| formula | space group | system | functional | remark | result | experiment |
|---|---|---|---|---|---|---|
| MgPd2 | Pnma | (001) surface, 4.1 Å film | r2SCAN+SOC | - | surface energy 1.48 J/m2 | - |
| Mo2ZnO4 | P-1, triclinic | V_Zn^{0}, 42-atom supercell, referenced to the pure elements | BEEF-vdW | doubtful: it includes the strain energy of another functional's geometry | formation energy 0.09 eV | - |
| W3Mo2 | Fmmm, orthorhombic | (010) facet, 8.9 Å thick layer | PBEsol | - | work function 4.86 eV | - |
| Y2PTe | R3m, rhombohedral | La_Y (3-fold site), sublattice concentration 1/14 | PBEsol | - | substitution energy 0.21 eV | - |
| Ti2TaNi2Al5 | P4/mbm, tetragonal | (101) facet, 3.6 Å thick layer | PET-OMat-S (machine-learned potential) | - | surface energy 1.75 J/m2 | - |
| Pd3Bi2MnO8 | P-1, triclinic | Sn_Bi, sublattice concentration 1/4 | HSEsol | - | net spin moment of the cell 5 μB; largest spin moment on one atom 2.802 μB | - |
| MgHf4Zr5 | P4/mmm | neutral N interstitial, 40-atom cell, from the pure elements | r2SCAN+SOC | doubtful: it includes the strain energy of another functional's geometry | formation energy -4.09 eV | - |
| CdI2-type CaI2 | P-3m1, trigonal | 2D sheet, 2 ML | MGGAC | - | computed band gap 4.90 eV | bulk CaI2 (P-3m1): band gap 6.0 eV |
| Li2Cu2TeO6 | C2/m | neutral Xe interstitial, 33-atom cell | r2SCAN | - | net spin moment of the cell 0.000 μB; largest spin moment on one atom 0.643 μB | - |
| TaPt | P4/nmm | (110) surface, 11.8 Å film | HSE06 | - | density of states within about 0.2 eV of the Fermi level 0.465 states/eV per atom | - |
| Li10ZnAgCu2 | C2, monoclinic | - | r2SCAN+D3(BJ) | - | volume 14.8 Å³/atom | - |
| SnGe3O8 | C2/m, monoclinic | vanadium incorporated on the germanium sublattice (site 2 of 2), sublattice concentration 1/9 | HSE06 | - | lattice constant a 8.953 Å; lattice constant b 5.920 Å; lattice constant c 4.508 Å; mean distance from the doped site to its 6 nearest neighbours 1.917 Å; change in volume per atom 0.395 % | - |
| Sc4BBrCl4 | C2/m, monoclinic | (010) facet, 3.6 Å thick layer | r2SCAN | - | mean distance to the nearest neighbour 2.404 Å; distance between the film's outermost nuclei 3.845 Å; shortest distance between two atoms 2.225 Å | - |
| Ta3Cr | P4/mmm, tetragonal | - | optPBE-vdW | - | volume 16.7 Å³/atom | - |
| Se2Cl | C2/m, monoclinic | Te_Se (3-fold site), sublattice concentration 1/24 | HSE06+D3(BJ) | - | computed widest gap near the Fermi level 1.481 eV; computed gap between filled and empty levels 1.481 eV | - |
| Y4AgZn | P4/mmm, tetragonal | - | PET-OMAD-S (machine-learned potential) | - | lowest optical phonon at the zone centre (negative if imaginary) 66.34 cm⁻¹ | - |
| Mg9InGa2 | P4/mmm, tetragonal | Ge_Ga, dopant: Ge, 12.5% | PBEsol | - | density of states within about 0.4 eV of the Fermi level 0.393 states/eV per atom | - |
| Ta6Al7 | R-3m, rhombohedral | - | PBEsol | - | computed band gap 0.00 eV | - |
| Rb2ReFCl5 | I4mm, tetragonal | Br_Cl (site 1 of 2), sublattice concentration 1/20 | B3LYP | - | computed widest gap near the Fermi level 2.834 eV; computed gap between filled and empty levels 2.834 eV; net spin moment of the cell 12 μB; largest spin moment on one atom 1.633 μB | - |
| Mg2Ga | P63/mmc | (0001) surface, 21.6 Å film | HSE12 | - | computed band gap 0.00 eV | - |
| HfTaAl4 | F-43m, cubic | V_Al^{0}, 24-atom supercell, referenced to the pure elements | HSE06 | doubtful: it includes the strain energy of another functional's geometry | formation energy 0.28 eV | - |
| SrAg2GaSi | - | (100) film, about 9 Å thick (on the ordered crystal's own axes), with Zn for the outermost Ag | HSE06 | - | density of states within about 0.2 eV of the Fermi level 0.355 states/eV per atom | - |
| Tl2SeCl2Br4 | I4/m, tetragonal | (101) facet, 5.8 Å thick layer | r2SCAN | - | computed band gap 2.27 eV | - |
| In2Ga3AlAs6 | Pmm2, orthorhombic | Sn_As (site 4 of 4), sublattice concentration 1/12 | r2SCAN | - | lattice constant a 4.078 Å; lattice constant b 12.48 Å; lattice constant c 5.909 Å; mean distance from the doped site to its 4 nearest neighbours 2.676 Å; change in volume per atom 1.951 % | - |
| Pt5Se9Te | P3m1, trigonal | Te_i^{0}, 45-atom supercell, referenced to the pure elements | LDA | doubtful: it includes the strain energy of another functional's geometry | formation energy 0.57 eV | - |
| RbSmSe2 | R-3m, rhombohedral | (11-20) facet, 4.3 Å thick layer | HSE06 | - | largest spin moment on one atom 4.991 μB | - |
| CsTlO2 | C2/m, monoclinic | - | HSE06 | - | lattice constant a 3.533 Å; lattice constant c 20.12 Å; density 8.460 g/cm³; mean distance to the nearest neighbour 2.503 Å; mean distance from Tl to its 6 nearest neighbours 2.335 Å | - |
| La4PoTe3 | Pm-3m | - | PBEsol | - | volume 33.2 Å³/atom | - |
| Ir2Rh3Co5 | P3m1, trigonal | - | LDA | - | density of states within about 0.4 eV of the Fermi level 1.256 states/eV per atom; spin polarisation near the Fermi level -2.04 %; largest spin moment on one atom 1.609 μB | - |
| RuCuCo2Al4 | I4/mmm, tetragonal | Cu_Ru^{0}, supercell of 32 atoms | r2SCAN | - | mean outward shift of the defect site's first shell of neighbours 0.006 Å; largest shift of a host atom 0.020 Å | - |
| AgMnTiS4 | Imma, orthorhombic | Mn_i^{0}, supercell of 28 atoms | HSE06 | - | density of states within about 0.4 eV of the Fermi level 0.167 states/eV per atom; spin polarisation near the Fermi level 8.53 %; net spin moment of the cell 5.32 μB; largest spin moment on one atom 4.237 μB | - |
| ScZr8 | I4/mmm | (001) surface, 8.8 Å film | HSE06 | - | computed band gap 0.00 eV | - |